DFT results

Crystal & Space group & Case & Method & Result \\
\hline
ordered Cd0.25Hg0.75S0.25Te0.75 & Pmm2 & - & r²SCAN+D4 & calculated gap between filled and empty levels 0.022 eV \\
Sr3SiO & Imma & substitutional Sn impurity at the Si site, 1 out of 8 & PBEsol & calculated gap between filled and empty levels 0.065 eV \\
C40 CrSi2 & P6222 & substitutional Fe impurity at the Si site, 1 out of 18 & PBEsol & calculated gap between filled and empty levels 0.000 eV \\
ordered Cd0.2Hg0.8Te & Cm & - & r²SCAN+rVV10+SOC & calculated gap between filled and empty levels 0.000 eV \\
ordered In0.5Ga0.5P0.5Sb0.5 & Pmm2 & - & PBEsol & calculated gap between filled and empty levels 0.000 eV \\
CuSnSb & F-43m & substitutional Cd impurity at the Cu site, 1 out of 8 & HSE06 & calculated gap between filled and empty levels 0.000 eV \\
ZnSbI & C2/c & - & rVV10 & calculated gap between filled and empty levels 0.147 eV \\
TiPdSi & Pnma & substitutional In impurity at the Si site, 1 out of 8 & PBEsol & calculated gap between filled and empty levels 0.000 eV \\
SiSb4Te7 & P-3m1 & substitutional Sn impurity at the Sb site (site 1 of 2), 1 out of 12 & LDA & calculated gap between filled and empty levels 0.000 eV \\
RhCo3Sb12 & R-3 & substitutional Pb impurity at the Sb site (next to 1 Co, 1 Rh and 2 Sb), 1 out of 24 & r2SCAN & calculated gap between filled and empty levels 0.000 eV \\
ordered GaP0.5Sb0.5 & P3m1 & substitutional Sn impurity at the Sb site (site 2 of 2), 1 out of 8 & HSE06 & calculated gap between filled and empty levels 0.000 eV \\
Ga6P3As2Sb & Pm & neutral Ga vacancy (site 1 of 6), 24-atom cell & HSE06 & calculated gap between filled and empty levels 0.000 eV \\
Ca4AuAgN2 & Pm & neutral Ag vacancy, 32-atom cell & sX-LDA & calculated gap between filled and empty levels 0.000 eV \\
LiOsCl6 & C2/m & neutral Cl-on-Li antisite, calculated in a cell of 32 atoms & LDA & calculated gap between filled and empty levels 0.074 eV \\
Sr2As & I4/mmm & neutral As self-interstitial, calculated in a cell of 30 atoms & PBE0 & calculated gap between filled and empty levels 0.000 eV \\
Hg3AsS4Br & P63mc & substitutional Cu impurity at the Hg site, 1 out of 12 & DD-RSH-CAM & calculated gap between filled and empty levels 2.639 eV; net spin moment of the cell 1 μB; largest spin moment on one atom 0.831 μB \\